alpha-Ca2SiO4 (space group P-3m1, #164); diffusion Monte Carlo on cohesion (with LDA's fixed nodes, against r2SCAN); correction by diffusion Monte Carlo to the cohesive energy: -0.04 eV per atom
orthorhombic CsLi2Bi intermetallic (space group Pmmn, #59); r2SCAN+rVV10; bulk modulus: 16 GPa